{"compound": "ordered Hf0.5Zr0.5O2", "space_group": "Pc, no. 7", "system": "Cr_{Hf} defect, polar orthorhombic phase, Hf and Zr in alternate (001) planes, charge +1, spin 1/2, about C1 symmetry, nucleus: Cr with 6 O at 1.61 to 2.13 Å, part of the defect and with the most spin", "method": "HSE06 hybrid DFT", "remark": "transition-metal guests' couplings missed their lab check; may be spin-contaminated; the orbital term is left out, and may be large", "A_iso(⁵³Cr) [MHz]": 27.6, "⁵³Cr dipolar hyperfine coupling A_dip (A∥ = A_iso + 2A_dip) [MHz]": 27.2}